We ran SevenNet-l3i5 (machine-learned potential) on BaHN (I4mm) and found that its B0 is 35 GPa.

When SrInAlTe2Se2 (Pnc2) is calculated with DFT (PBEsol), the B0 is 27 GPa.

We ran DFT (PBEsol) on Ag2CaCl4 (C2/m) and found that its B0 is 23 GPa.

When Tl2HSBr (P2_1/m) is calculated with DFT (PBEsol), the B0 is 18 GPa.